Simulation summary

With optPBE-vdW, we obtain for a neutral Sb monovacancy (V_{Sb}) (site 3 of 3) in triclinic CdSb6S8I4 (P-1) (38-atom simulation cell) (remark: doubtful: this method may have relaxed the cell to another structure than the given one) a theoretical widest gap in the density of states around EF of 0.980 eV and a theoretical electronic gap between occupied and empty levels of 0.000 eV.

Calculations on Sr incorporated on the Zr sublattice (Sr_{Zr}) in lakargiite (calcium zirconate) (1 of 8 replaced) with DFT (PBEsol) yield a theoretical widest gap in the density of states around EF of 3.747 eV and a theoretical electronic gap between occupied and empty levels of 0.000 eV.

With EV93, we obtain for a neutral P monovacancy (V_{P}) in triclinic Na3MgHP2O8 (P-1) (45-atom simulation cell) a theoretical widest gap in the density of states around EF of 2.071 eV and a theoretical electronic gap between occupied and empty levels of 1.129 eV.

Calculations on a neutral Se vacancy in a sheet of SiSbSe3 (30-atom cell) with DFT-LDA yield a theoretical widest gap in the density of states around EF of 0.742 eV and a theoretical electronic gap between occupied and empty levels of 0.742 eV.

Calculations on Br incorporated on the S sublattice (Br_{S}) in monoclinic Cu2ZnGeS2Te2 (C2) (1 of 8 replaced) with HISS yield a theoretical widest gap in the density of states around EF of 0.672 eV, a theoretical electronic gap between occupied and empty levels of 0.672 eV, a total spin moment per cell of 1 μ_B and a maximum local spin moment of 0.185 μ_B.

Calculations on a neutral Ag monovacancy (V_{Ag}) (site 1 of 2) in monoclinic Ag2SiTe3 (P21/c) (24-atom simulation cell) with r2SCAN meta-GGA yield a theoretical widest gap in the density of states around EF of 0.831 eV and a theoretical electronic gap between occupied and empty levels of 0.000 eV.

With r²SCANh, we obtain for Cu incorporated on the Mn sublattice (Cu_{Mn}) in orthorhombic MnAlF5 (Cmcm) (1 of 6 replaced) a theoretical widest gap in the density of states around EF of 3.492 eV, a theoretical electronic gap between occupied and empty levels of 1.492 eV, a total spin moment per cell of 26 μ_B and a maximum local spin moment of 4.393 μ_B.

Calculations on hexagonal ordered Si0.5Ge0.5 (P63mc) with revM06 yield a theoretical widest gap in the density of states around EF of 2.097 eV and a theoretical electronic gap between occupied and empty levels of 2.097 eV. In experiments on Si0.5Ge0.5 (alloy, amorphous), the optical gap is 1.43 eV (film, hydrogenated a-Si,Ge:H, about 50 at.% Ge, magnetron sputtered, Tauc plot).